Calculated properties

| Formula | Case | Theory | Remark | N 1s binding energy (referenced to the vacuum level of the adsorbate-free surface, calibrated to one measured line) [eV] | Nitrogen 1s core-electron binding energy shift (ΔCEBE) from the same level in the substrate [eV] |
|---|---|---|---|---|---|
| β-Si$_{3}$N$_{4}$(0001) surface with 6.0 NH$_{2}$ and 6.0 NH groups per nm² | surface N atom (bonded to 2 Si, and to Ga of the adsorbate; 1.4 Å below the adsorbate-free surface's top heavy atom) beside the adsorbed product of the step N-H* + GaEt3 → N-GaEt2* + C2H6, adsorbed at an areal density of 0.67/nm² | PBEsol ΔSCF on r²SCAN+rVV10 geometries | its lab check passed, but had no case like this; the product may have lower forms | 400.18 | -0.37 |